We ran r2SCAN+rVV10 on pristine (2×2) adatom–rest-atom Si(111) slab after HCl adsorption at 3.9 per nm² (1.53 nm² cell) (remark: a rebuilt layer, which a real surface needn't reach) and found that its mean net atomic charge (Bader) of added H with 1 Si neighbors is -0.65 e and its average H–Si distance for added H with 1 bonded Si neighbours is 1.488 Å.

We ran r2SCAN+rVV10 on Ge(111)–H (one H per surface Ge) after uptake of 2.4 O per nm² (1.25 nm² cell) and found that its mean net Bader charge of added O with 1 Ge and 1 H neighbors is -1.20 e, its ⟨d_O–Ge⟩ for added O with 1 Ge and 1 H neighbors is 1.805 Å and its mean length of the O–H bonds of added O bonded to 1 Ge and 1 H is 0.964 Å.

We ran r2SCAN+rVV10 on 3.7 HCl/nm² adsorbed on hydroxylated monoclinic ZrO2(001) with an initial bridging-OH coverage of 7.5 nm⁻² (1.07 nm² cell) and found that its mean net atomic charge (Bader) of added H with 1 O neighbors is 0.63 e and its average H–O distance for added H with 1 bonded O neighbours is 0.967 Å.